Simulation summary

Crystal	Space group	System	Theory	Result
ZrNb<sub>5</sub>	P2/m	-	ADP (force field)	lowest q = 0 optical phonon frequency ν<sub>opt</sub> (minus sign if imaginary) 83.80 cm⁻¹
LiGaO<sub>2</sub>	P4/mmm	+1.6% axial strain in the [001] direction	PBEsol+D3(BJ)	lowest q = 0 optical phonon frequency ν<sub>opt</sub> (minus sign if imaginary) 175.3 cm⁻¹
Ca<sub>2</sub>TiPbO<sub>6</sub>	P4/mmm	-	r2SCAN	lowest q = 0 optical phonon frequency ν<sub>opt</sub> (minus sign if imaginary) -209.8 cm⁻¹
wurtzite CdTe	-	-	LDA	lowest q = 0 optical phonon frequency ν<sub>opt</sub> (minus sign if imaginary) 27.64 cm⁻¹
Sb2Te3	-	sheet	PET-OMAD-S+D3(BJ) (machine-learned potential)	lowest q = 0 optical phonon frequency ν<sub>opt</sub> (minus sign if imaginary) 46.51 cm⁻¹
TiMnFe<sub>4</sub>	P-6m2	-	MACE-MPA-0 (machine-learned potential)	lowest q = 0 optical phonon frequency ν<sub>opt</sub> (minus sign if imaginary) 109.1 cm⁻¹
ordered Sn<sub>0.5</sub>Ge<sub>0.5</sub>	P6<sub>3</sub>mc	-2.4% axial strain in the [0001] direction	MACE-MPA-0 (machine-learned potential)	lowest q = 0 optical phonon frequency ν<sub>opt</sub> (minus sign if imaginary) 49.53 cm⁻¹
YSc<sub>2</sub>GaN<sub>4</sub>	R3m	keeping the YSc<sub>2</sub>InN<sub>4</sub> lattice	r2SCAN	lowest q = 0 optical phonon frequency ν<sub>opt</sub> (minus sign if imaginary) 33.34 cm⁻¹; average ε<sub>∞</sub> 8.928; directionally averaged long-wavelength refractive index 2.988
BaBiO<sub>2</sub>Cl	Cmcm	under biaxial strain of +1% in the (001) plane	PET-OMat-S (machine-learned potential)	lowest q = 0 optical phonon frequency ν<sub>opt</sub> (minus sign if imaginary) 54.62 cm⁻¹
fluorite TiO2	Fm-3m	-	PET-MAD-S 1.6 (machine-learned potential)	lowest q = 0 optical phonon frequency ν<sub>opt</sub> (minus sign if imaginary) -81.50 cm⁻¹
rhombohedral Bi	R-3m	+1.5% biaxial strain parallel to (0001), zero out-of-plane strain	PBEsol	lowest q = 0 optical phonon frequency ν<sub>opt</sub> (minus sign if imaginary) 61.96 cm⁻¹
ordered Si<sub>0.5</sub>Sn<sub>0.5</sub>	Fm-3m	under biaxial strain of +1.5% in the (001) plane	PBE	lowest q = 0 optical phonon frequency ν<sub>opt</sub> (minus sign if imaginary) 156.4 cm⁻¹
ordered Mg<sub>0.5</sub>Zn<sub>0.5</sub>O	P-4m2	under biaxial strain of -2% in the (001) plane	PBE	lowest q = 0 optical phonon frequency ν<sub>opt</sub> (minus sign if imaginary) 170.3 cm⁻¹; average ε<sub>∞</sub> 3.746
SbB5N6	Amm2	-	GFN1-xTB (tight binding)	lowest q = 0 optical phonon frequency ν<sub>opt</sub> (minus sign if imaginary) -580.1 cm⁻¹
nickeline (NiAs)	P6<sub>3</sub>/mmc	-	SevenNet-0 (machine-learned potential)	lowest q = 0 optical phonon frequency ν<sub>opt</sub> (minus sign if imaginary) 78.02 cm⁻¹
GeSi<sub>2</sub>	P3m1	-	GFN1-xTB (tight binding)	lowest q = 0 optical phonon frequency ν<sub>opt</sub> (minus sign if imaginary) 63.17 cm⁻¹